Simulation summary

δ-TiN by PBE → ΔEf -1.75 eV/atom; vs observed: formation enthalpy -80 kcal/mol (298 K)
MoSe2, sheet, +1% in-plane biaxial strain by MACE-MPA-0+D3(BJ) (machine-learned potential) → lowest zone-centre optic mode frequency (negative when imaginary) 151.4 cm-1
KAgZrS3 (No. 63) by PBE → V/N 23.6 A^3/atom
WTiO4 (Cmmm), +2.25% shear strain between [100] and [010] by PBEsol → average nearest-neighbor distance 1.971 Å, shortest bond length from Ti to its first coordination sphere 1.962 Å, first-shell Ti bond distance (max.) 1.994 Å